Simulation summary

crystal & space group & theory & lowest optical phonon at the zone centre (negative if imaginary) [cm⁻¹] \\
\hline
cubic GaOsNbMg & F-43m & DFT-PBEsol & 161.0 \\